Calculated properties

## bare cubic TaN(100), distorted, surface Ta atom (bonded to 5 N, and to O of the adsorbate; 0.6 Å below the adsorbate-free surface's top heavy atom) beside intact adsorbed AlMe2(OiPr), coverage 0.65 per nm²
RPBE ΔSCF on r2SCAN+rVV10 geometries results
remark: its lab check passed, but had no case like this; the thin slab distorts; the surface is metastable, as it has a lower form; the slab is probably too thin, so it may be 0.4 eV off; its calibration, in a metal, may not carry over
binding energy of the Ta 4f7/2 photoemission line (zero at the Fermi level, calibrated using one measured line): 23.86 eV